Simulation summary

| formula | system | method | remark | log10 of the equilibrium fractional coverage by the intact molecule, ignoring reactions (250 °C) |
|---|---|---|---|---|
| methylated amorphous SiO2 with 2.8 Si-CH3/nm² and 1.4 OH/nm² (model of SiOCH) | PH3 adsorbed, lateral cell area 1.45 nm², under 10 Pa of gas | transition-state theory on ωB97M-V//r2SCAN+rVV10 | not checked against measurements; one patch of a glass that a learned potential made; the slab may have a lower form | -7.0 |